Simulation summary

When In2PSb (I-42d) is calculated with mBJ, the electron band mass is 0.06 m0.
We ran PBEsol on Mg3CdTi4N8 (P1) and found that its electron band mass is 1.10 m0.